{"compound": "monoclinic Na2PbUS4", "space_group": "P2/m", "method": "r²SCAN", "hole mass (along b) [m_e]": 0.91}
{"compound": "rhombohedral InSiTe", "space_group": "R-3m", "method": "r2SCAN+rVV10 shifted to the HSE06 gap", "refractive index at long wavelengths": 3.13, "electronic permittivity": 9.79, "refractive index at 589 nm": 3.72, "birefringence at long wavelengths": 0.054, "birefringence at 589 nm": 0.241, "onset of direct absorption at 1 per μm [eV]": 2.04}
{"compound": "orthorhombic ZrMn2GeC", "space_group": "Cmcm", "method": "r²SCAN", "field gradient Vzz (C) [×10²¹ V/m²]": -2.17, "field gradient's asymmetry (C)": 0.18}
{"compound": "monoclinic FeSn2(BO3)2", "space_group": "C2/m", "system": "tin-119 Mössbauer spectra", "method": "r2SCAN+rVV10", "isomer shift against CaSnO3 or SnO2 (Sn) [mm/s]": 3.14, "quadrupole splitting (Sn) [mm/s]": 2.13, "field gradient Vzz (Sn) [×10²¹ V/m²]": -25.5, "field gradient's asymmetry (Sn)": 0.19}
{"compound": "LiPdIrF6", "space_group": "P-31c", "method": "HSE06", "theoretical band gap [eV]": 2.51}
{"compound": "rhombohedral NaTlB2Br8", "space_group": "R-3", "method": "r2SCAN+rVV10", "hole mass (in the ab plane) [m_e]": 7.6, "hole mass (along c) [m_e]": 4.2}
{"compound": "orthorhombic NaRhUSe3", "space_group": "Cmcm", "method": "r²SCAN", "states at the Fermi level per eV per atom of its element (Rh 4d)": 0.73, "states at the Fermi level per eV per atom of its element (U 6d)": 0.11, "states at the Fermi level per eV per atom of its element (U 5f)": 1.02, "states at the Fermi level per eV per atom of its element (Se 4p)": 0.13}
{"compound": "In2CrS4", "space_group": "Imma", "method": "r²SCAN", "elastic constant (C44) [GPa]": 35.0, "elastic constant (C55) [GPa]": 33.5, "elastic constant (C66) [GPa]": 13.7}
{"compound": "C6H9NO6", "space_group": "Cc", "method": "r2SCAN+rVV10", "electron mass (along b) [m_e]": 2.6, "electron mass (at 12° from the normal to the bc plane) [m_e]": 3.1, "electron mass (at 12° from c) [m_e]": 22}
{"compound": "triclinic C20H22MnN12O4", "space_group": "P-1", "method": "r2SCAN+rVV10", "energy above hull [meV/atom]": 212, "cohesive energy [eV/atom]": 4.89, "density [g/cm³]": 1.67}
{"compound": "tetragonal Ca2Pt3AuSi4", "space_group": "P-4m2", "method": "r²SCAN", "mean Bader basin volume (Ca) [Å³]": 13.0, "mean Bader basin volume (Pt) [Å³]": 25.6, "mean Bader basin volume (Au) [Å³]": 22.5, "mean Bader basin volume (Si) [Å³]": 13.1}
{"compound": "trigonal K3H2I", "space_group": "P-3m1", "method": "r2SCAN shifted to the HSE06 gap + spin-orbit coupling", "onset of direct absorption at 1 per μm [eV]": 4.54, "theoretical onset above band gap [eV]": 0.34, "onset of direct absorption at 10 per μm [eV]": 4.73, "direct absorption at 589 nm [per μm]": 0.00, "efficiency of an ideal solar cell 0.5 μm thick by direct absorption [%]": 0.0}
{"compound": "orthorhombic SrCoPdAl5", "space_group": "Imm2", "method": "r²SCAN", "states at the Fermi level per eV per atom of its element (Sr 4d)": 0.37, "states at the Fermi level per eV per atom of its element (Co 3d)": 1.10, "states at the Fermi level per eV per atom of its element (Pd 4d)": 0.15, "states at the Fermi level per eV per atom of its element (Al 3p)": 0.34}
{"compound": "orthorhombic IrPd5", "space_group": "Cmmm", "method": "r²SCAN", "colour CIELAB (L*)": 89, "colour CIELAB (a*)": 0.00, "colour CIELAB (b*)": 3, "colour CIELAB (C*)": 3}
{"compound": "monoclinic PbN2Br2", "space_group": "C2/m", "method": "r2SCAN+rVV10", "electron mass within layers [m_e]": 0.35, "electron density of states mass [m_e]": 0.93, "effective density of conduction states at 300 K [per cm³]": 2.2e+19, "distance to the next conduction band [eV]": 1.44, "hole mass [m_e]": 3.1, "hole mass within layers [m_e]": 2.1}
{"compound": "hexagonal YAgGa", "space_group": "P-62m", "method": "r²SCAN", "volume [Å³/atom]": 20.9}
{"compound": "rhombohedral Sc4Cu2ZnGa", "space_group": "R-3m", "method": "r²SCAN", "unscreened plasma energy of free electrons [eV]": 4.19, "lowest plasmon [eV]": 13.48, "sunlight absorbed by an opaque piece [%]": 49, "daylight through a 10 nm film [%]": 34, "width of hyperbolic range [eV]": 0.00, "mean interband ε2 from 800 to 2500 nm": 11}
{"compound": "monoclinic CaLaFeTaO6", "space_group": "Pc", "method": "r2SCAN+U", "mean Bader charge (Ca) [e]": 1.61, "mean Bader charge (La) [e]": 2.15, "mean Bader charge (Fe) [e]": 1.48, "mean Bader charge (Ta) [e]": 2.95, "mean Bader charge (O) [e]": -1.37}
{"compound": "tetragonal BaIrGeBi", "space_group": "P4/nmm", "method": "r2SCAN+rVV10", "states at the Fermi level [per eV per atom]": 0.30}
{"compound": "hexagonal IrNb3Te6", "space_group": "P6_322", "method": "r²SCAN", "unscreened plasma energy of free electrons [eV]": 1.16, "least unscreened plasma energy over polarisations [eV]": 0.93, "lowest plasmon [eV]": 19.46, "sunlight absorbed by an opaque piece [%]": 55, "daylight through a 10 nm film [%]": 34, "width of hyperbolic range [eV]": 0.00}
{"compound": "monoclinic K2Mn2C12O12·2H2O", "space_group": "P2_1/c", "method": "r2SCAN+rVV10", "mean spins with what they induce (Mn) [μB]": 5}
{"compound": "hexagonal Y3Mg3Pd2Au", "space_group": "P-62m", "method": "r²SCAN", "states at Fermi level with spin-orbit coupling [per eV per atom]": 0.81}
{"compound": "monoclinic Ba4Rh3C5", "space_group": "C2/m", "method": "r²SCAN", "unscreened plasma energy of free electrons [eV]": 1.96, "least unscreened plasma energy over polarisations [eV]": 0.60, "lowest plasmon [eV]": 20.25, "sunlight absorbed by an opaque piece [%]": 61, "daylight through a 10 nm film [%]": 42, "width of hyperbolic range [eV]": 0.37}
{"compound": "tetragonal Ni6GaGe", "space_group": "P4/mmm", "method": "r²SCAN", "quadrupole coupling size (Ge) [MHz]": 0.487, "highest NQR line (Ge) [MHz]": 0.081}